Simulation summary

Q: What does r2SCAN+rVV10 give for an MFM capacitor at 0 V (ferroelectric: tetragonal P4mm BaTiO3 (001), both electrodes: Al (001)) (17 cation planes thick, ending in BaO, fcc Al strained to fit the film, started as one domain, polarity named as it started, planes counted from the interface that the polarization points away from) (remark: not checked against measurements; the film split into two opposed domains, so its polarization and field are only means; an electrode reconstructed)?
A: The Fermi-level density of states of cation layer 13 is 0.012 per eV per cation, the Fermi-level density of states of cation layer 14 is 0.77 per eV per cation, the Fermi-level density of states of cation layer 15 is 0.0087 per eV per cation, the Fermi-level density of states of cation layer 16 is 0.65 per eV per cation and the Fermi-level density of states of cation layer 17 is 0.010 per eV per cation.

Q: What does r2SCAN+rVV10 give for an MFM capacitor at 0 V (ferroelectric: tetragonal P4mm PbZr0.5Ti0.5O3 (001), both electrodes: Ir (001)) (16 cation planes thick, ending in (Zr,Ti)O2 below and PbO above, ordered alloy, fcc Ir strained to fit the film, abrupt single-domain model, polarized toward the top interface, planes counted from the interface that the polarization points away from) (remark: not checked against measurements)?
A: The Fermi-level density of states of cation layer 13 is 0.00083 per eV per cation, the Fermi-level density of states of cation layer 14 is 0.0026 per eV per cation, the Fermi-level density of states of cation layer 15 is 0.019 per eV per cation and the Fermi-level density of states of cation layer 16 is 0.12 per eV per cation.

Task: estimate the r2SCAN+rVV10 result for a shorted capacitor of tetragonal (P4mm) PbZr0.5Ti0.5O3 (001) between Au(001) electrodes (16 cation planes thick, ending in (Zr,Ti)O2 below and PbO above, ordered alloy, fcc Au strained to fit the film, abrupt single-domain model, polarized toward the top interface, planes counted from the interface that the polarization points away from) (remark: not checked against measurements).
Answer: Fermi-level density of states of cation layer 13 0.00036 per eV per cation, Fermi-level density of states of cation layer 14 0.0014 per eV per cation, Fermi-level density of states of cation layer 15 0.0090 per eV per cation and Fermi-level density of states of cation layer 16 0.056 per eV per cation

Task: estimate the r2SCAN+rVV10 result for a metal–ferroelectric–metal stack (P4mm KNbO3 (001) film, TiN (001) electrodes, short-circuited) (16 cation planes thick, ending in NbO2 below and KO above, rock-salt TiN strained to fit the film, started as one domain, polarized toward the top interface, polarity named as it started, planes counted from the interface that the polarization points away from) (remark: not checked against measurements; the electrode is strained by up to 6.0%; the film split into two opposed domains, so its polarization and field are only means).
Answer: Fermi-level density of states of cation layer 13 0.55 per eV per cation, Fermi-level density of states of cation layer 14 0.0063 per eV per cation, Fermi-level density of states of cation layer 15 0.54 per eV per cation and Fermi-level density of states of cation layer 16 0.033 per eV per cation